DFT results

1. AgIn2PSe2 in I-4m2: r²SCAN r2SCAN electronic dielectric constant 9.07
2. GdCdSn in P63/mmc, (10-14) surface: r²SCAN surface energy γ 0.92 J m⁻²
3. α-PbO2-type tin(IV) oxide: r²SCAN magnetic moment per atom 0.00 μB/atom
4. CaIn2F8 in C2/m: HSE06 calculated band gap 6.71 eV
5. CaY2Te4 in P2/m: HSE06 (remark: without LO-TO splitting) highest-frequency Γ mode without LO–TO splitting 203 cm-1
6. Nb2Pd (101) in I4/mmm: r²SCAN work function 3.44 eV
7. KZrSnF7 in Pmna, gap: G0W0, wavelength: 589, thickness: 500: an independent-particle absorption spectrum (r2SCAN, shifted to G0W0's gap) calculated optical absorption edge minus bandgap 0.23 eV, refractive index n (λ = 589 nm) 1.55, birefringence (λ = 589 nm) 0.015
8. Nb2BC in Cmcm: r²SCAN magnetic moment per atom 0.00 μB/atom